Computed values

Crystal, Theory, Remark, Result
amorphous B0.7Ca0.3O1.35, r²SCAN+rVV10, a learned potential made the glass, harmonic heat capacity (100 K) 0.328 J/(g K); harmonic heat capacity (150 K) 0.488 J/(g K); harmonic heat capacity (200 K) 0.618 J/(g K); harmonic heat capacity (250 K) 0.729 J/(g K); harmonic heat capacity (300 K) 0.823 J/(g K); harmonic heat capacity (400 K) 0.971 J/(g K)
amorphous In77Zn23 oxide, r²SCAN+rVV10, a learned potential made the glass, Cahill-Pohl minimum thermal conductivity at 300 K 0.89 W/(m K); Cahill-Pohl minimum thermal conductivity at high temperature 0.99 W/(m K); longitudinal speed of sound 5.00 km/s; transverse speed of sound 2.46 km/s
amorphous Co83Nb6Ta6Zr5, DFT-r2SCAN, a learned potential made the glass; this method failed its lab check, vibrational thermal conductivity at 300 K 0.79 W/(m K)
amorphous Nb76Hf24 oxide, r²SCAN+rVV10, a learned potential made the glass, electronic dielectric constant 4.43; static dielectric constant 21.4
amorphous Ni54Ti27Zr19, DFT-r2SCAN, a learned potential made the glass; not converged, thermopower at 300 K 3.0 μV/K
amorphous Si83La17 oxide, DFT-r2SCAN, a learned potential made the glass, static dielectric constant 6.245
amorphous Ge25Si13Te52Se10, r²SCAN+rVV10, a learned potential made the glass, density 4.838 g/cm³; Young's modulus 19.896 GPa; mean coordination 2.730; mean bond length 2.580 Å; formation energy -0.013 eV/atom
amorphous In40O60 (at.%), r²SCAN+rVV10, a learned potential made the glass; this method failed its lab check; its conductivities tend to be low, Allen-Feldman thermal conductivity (100 K) 0.455 W/(m K); Allen-Feldman thermal conductivity (150 K) 0.596 W/(m K); Allen-Feldman thermal conductivity (200 K) 0.693 W/(m K); Allen-Feldman thermal conductivity (250 K) 0.758 W/(m K); Allen-Feldman thermal conductivity (400 K) 0.855 W/(m K); Allen-Feldman thermal conductivity (500 K) 0.883 W/(m K)
amorphous Sn58Zn27W15 oxide, r²SCAN+rVV10, a learned potential made the glass, density 6.476 g/cm³; Young's modulus 103.530 GPa; mean coordination of the cations 5.449; mean bond length 2.019 Å; formation energy -1.812 eV/atom
amorphous TiO2, DFT-HSE06, a learned potential made the glass, computed gap with tail states 4.24 eV
amorphous Sb15Se74.8S10.2, a learned potential, -, density 4.365 g/cm³; number density 32.614 atoms/nm³
amorphous (Ta2O5)0.397(TiO2)0.529(Bi2O3)0.074, r²SCAN+rVV10, a learned potential made the glass; this method failed its lab check; its conductivities tend to be low, Allen-Feldman thermal conductivity (600 K) 0.921 W/(m K)
amorphous (ZrO2)0.95(SrO)0.05, r²SCAN+rVV10, a learned potential made the glass, density 5.50 g/cm³
amorphous La44Ca30Ti26, DFT-r2SCAN, a learned potential made the glass; the alloy has partly unmixed; this method failed its lab check, total thermal conductivity (100 K) 1.47 W/(m K); total thermal conductivity (150 K) 2.11 W/(m K); total thermal conductivity (200 K) 2.74 W/(m K); total thermal conductivity (250 K) 3.38 W/(m K); total thermal conductivity (400 K) 5.34 W/(m K); total thermal conductivity (500 K) 6.69 W/(m K)
amorphous Si68P20K12 oxide, r²SCAN+rVV10, a learned potential made the glass, density 2.316 g/cm³; Young's modulus 46.782 GPa; mean coordination of the cations 4.383; mean bond length 1.860 Å; formation energy -2.783 eV/atom
amorphous Ge39Se61, r²SCAN+rVV10, a learned potential made the glass; this method failed its lab check; its conductivities tend to be low, Allen-Feldman thermal conductivity (100 K) 0.155 W/(m K); Allen-Feldman thermal conductivity (150 K) 0.167 W/(m K); Allen-Feldman thermal conductivity (200 K) 0.172 W/(m K); Allen-Feldman thermal conductivity (250 K) 0.175 W/(m K); Allen-Feldman thermal conductivity (400 K) 0.178 W/(m K); Allen-Feldman thermal conductivity (500 K) 0.179 W/(m K)